Calculations on a substitutional Sn impurity at the Zn site (14-fold site) in tetragonal NbCu$_{2}$Zn$_{3}$ (space group #123) (sublattice concentration 1/12) with PBEsol yield a ΔE$_{sub}$ of 0.48 eV. Calculations on a substitutional As impurity at the Te site (site 3 of 3) in trigonal Mg$_{4}$Zn$_{4}$S$_{5}$Te$_{3}$ (space group #156) (sublattice concentration 1/9) with r2SCAN yield a ΔE$_{sub}$ of 1.15 eV. With r2SCAN+D3(BJ), we obtain for a substitutional As impurity at the Te site (site 2 of 3) in monoclinic Sb$_{4}$Se$_{3}$Te$_{3}$ (space group #8) (sublattice concentration 1/9) a ΔE$_{sub}$ of 0.68 eV. With TM, we obtain for a substitutional Ti impurity at the Hf site in cubic HfMoFe$_{4}$ (space group #216) (sublattice concentration 1/4) (remark: doubtful: it includes the strain energy of another functional's geometry) a ΔE$_{sub}$ of 0.11 eV. With PET-OMat-S (machine-learned potential), we obtain for Sc substituting for Ti in TiMoMn4 (space group F-43m) (1 in 4) a ΔE$_{sub}$ of 0.55 eV. With PET-OMat-S (machine-learned potential), we obtain for a substitutional Sn impurity at the Si site in tetragonal dihafnium silicide (space group #140) (sublattice concentration 1/8) a ΔE$_{sub}$ of 1.62 eV. With SOGGA, we obtain for a substitutional Ti impurity at the Sc site in tetragonal ScNi$_{2}$Ag (space group #123) (sublattice concentration 1/8) (remark: doubtful: it includes the strain energy of another functional's geometry) a ΔE$_{sub}$ of 0.79 eV. Calculations on Cd substituting for Mg in MgLa2Pd3As4 (space group P-4m2) (1 in 4) with PBEsol yield a ΔE$_{sub}$ of 0.93 eV. Calculations on a substitutional Bi impurity at the Te site (site 1 of 2) in rhombohedral CsLaTe$_{2}$ (space group #160) (sublattice concentration 1/14) with PBEsol yield a ΔE$_{sub}$ of 2.62 eV. Calculations on a substitutional Si impurity at the C site in α-niobium subcarbide (space group #62) (sublattice concentration 1/8) with MACE-MPA-0 (machine-learned potential) yield a ΔE$_{sub}$ of 2.67 eV. With r2SCAN, we obtain for a substitutional Cr impurity at the Zr site in cubic BZO (sublattice concentration 1/8) (remark: doubtful) a ΔE$_{sub}$ of 5.65 eV. Calculations on a substitutional As impurity at the Sn site in monoclinic IrSnSe (space group #14) (sublattice concentration 1/12) with SG4 (remark: doubtful: it includes the strain energy of another functional's geometry) yield a ΔE$_{sub}$ of 0.82 eV.